DFT-r2SCAN run on GdPd2Ga3 [P6/mmm] finished: DOS within ~0.4 eV of E_F = 0.370 states/eV per atom, electron spin polarization in an energy window around E_F = -7.00 %, VRH shear modulus G = 58.53 GPa, isotropic Young's modulus in the Voigt–Reuss–Hill (VRH) scheme = 151.3 GPa, single-crystal elastic constant C11 = 188.2 GPa, single-crystal elastic constant C12 = 76.57 GPa
r²SCAN+rVV10 run on cubic V3Co [Pm-3n], Co-site Ge (Ge_Co), substitution level 1/8 finished: DOS within ~0.4 eV of E_F = 0.961 states/eV per atom
DFT-HSE06 run on Ti3Nb2Al2C3 [R3m] finished: DOS within ~0.4 eV of E_F = 0.264 states/eV per atom
DFT (LDA) run on monoclinic InSbSe4 [P2/m], Se-site S (S_Se) (next to 2 In, 1 Sb and 1 Se), substitution level 1/16 finished: DOS within ~0.4 eV of E_F = 0.491 states/eV per atom
DFT-r2SCAN run on famatinite-type Cu3AsSe4, Cu-site Sb (Sb_Cu) (site 2 of 2), substitution level 1/12 finished: DOS within ~0.4 eV of E_F = 0.437 states/eV per atom
MS1 run on tetragonal Ba3LaAu4 [P4/mmm], neutral antisite Au on the La sublattice (Au_La), 32 atoms per supercell finished: DOS within ~0.4 eV of E_F = 0.718 states/eV per atom
DFT-PBEsol run on rhombohedral RhPdO2 [R-3m], neutral Rh vacancy (V_Rh), 28 atoms per supercell finished: DOS within ~0.4 eV of E_F = 0.527 states/eV per atom
optB88-vdW run on cubic ordered Hf0.5Ti0.5Ni2 [F-43m] finished: DOS within ~0.4 eV of E_F = 1.170 states/eV per atom
DFT-PBEsol run on hcp Ru [P6_3/mmc], substitutional Cu atom (Cu_Ru), biaxial ε_∥ = +1.6% on (0001), 4.17% Cu finished: DOS within ~0.4 eV of E_F = 0.880 states/eV per atom
DFT-r2SCAN run on rhombohedral Hf2Ta5C7 [R-3m], Ta-site W (W_Ta) (site 1 of 3), 20% W-doped finished: DOS within ~0.4 eV of E_F = 0.275 states/eV per atom
DFT-PBEsol run on orthorhombic V3Ni4Si4 [Immm] finished: DOS within ~0.4 eV of E_F = 0.855 states/eV per atom
DFT-r2SCAN run on monoclinic Sc3Fe7Ga2 [C2/m] finished: DOS within ~0.4 eV of E_F = 0.632 states/eV per atom, electron spin polarization in an energy window around E_F = -33.20 %, largest local spin magnetic moment μ_spin = 2.518 Bohr magnetons
r²SCAN+SOC run on V2AlC MAX phase [P6_3/mmc], Al-site Ge (Ge_Al), substitution level 1/8 finished: DOS within ~0.4 eV of E_F = 0.536 states/eV per atom
DFT-HSE06 run on orthorhombic Y4Zn3Al [Pmmm], Y-site Ca (Ca_Y) (next to 2 Al and 6 Zn), substitution level 1/16 finished: DOS within ~0.4 eV of E_F = 0.566 states/eV per atom
AM05 run on MgPd2Zn [Immm] finished: DOS within ~0.4 eV of E_F = 0.235 states/eV per atom
DFT (LDA) run on Ca2PtSi [R3m], Al substituting for Pt, 1 in 7 finished: DOS within ~0.4 eV of E_F = 0.636 states/eV per atom